compound  case  theory  remark  lower limit of the common logarithm of the Cu(111)-to-SiO2 uptake-rate ratio at 150 °C  lower limit of the common logarithm of the Cu(111)-to-SiO2 uptake-rate ratio at 250 °C  lower limit of the common logarithm of the Cu(111)-to-SiO2 uptake-rate ratio at 350 °C  upper bound on log10 of the uptake-rate ratio, Cu(111) to SiO2, at 150 °C  upper bound on log10 of the uptake-rate ratio, Cu(111) to SiO2, at 250 °C  upper bound on log10 of the uptake-rate ratio, Cu(111) to SiO2, at 350 °C
bare Cu(111) versus amorphous SiO2 with 4.1 OH per nm²  initial uptake of dicarbonyl(methylcyclopentadienyl)(nitrosyl)molybdenum with no inhibitor, precursor at 10 Pa  transition-state theory on optB88-vdW//r2SCAN+rVV10 (no better than guessing on published processes)  r2SCAN+rVV10 missed its lab check on sticking probabilities; first steps on ideal surfaces, not a film's selectivity; one patch of a glass that a learned potential made; the limits are for a further step that takes 1 s or no time; the slab has a lower form; this approach missed its lab check on selectivity  -3.2  4.0  3.1  10.4  8.5  7.1